DFT results

* W substituting for Co at the coincidence interface of Si-terminated CoSi2(111) with β-Si3N4(0001), interfacial solute density of one atom per 0.49 nm², 4:1 surface cells in coincidence at 0°, Si3N4 side strained by -1.2% and -1.2%: r2SCAN (remark: not checked against measurements; an idealized interface, with no sites tried inside the Si3N4; depends on the coverage, as the cell is narrow; the fracture surfaces are metastable) free-surface segregation energy from its most stable form, off the lattice sites beside an empty Co site, in bulk CoSi2 (negative if bound) (solute on the CoSi2 fracture surface) -0.92 eV